DFT results

With hybrid DFT (HSE06), we obtain for Si-site Er (ErSi) in 4H-SiC (4H, Si(k) site, q = -1) (remark: from a small supercell, whose images affect the defect strongly) an Er–C interatomic distance (3 closest C neighbours) of 2.17 Å, an Er–C stretching force constant for the 3 nearest C neighbors of 14.0 eV/Å², an Er–C distance (4th nearest C atom) of 2.21 Å and an Er–C stretching force constant for the 4th nearest C atom of 11.9 eV/Å².